Simulation summary

At the DFT (r2SCAN) level, the (110) surface of L10 CoPt (space group P4/mmm) (9.5 Å film) shows a density of states within about 0.2 eV of the Fermi energy of 0.770 states/eV per atom, a spin polarisation in the vicinity of the Fermi level of -51.53 % and a largest atomic spin magnetic moment of 2.259 Bohr magnetons.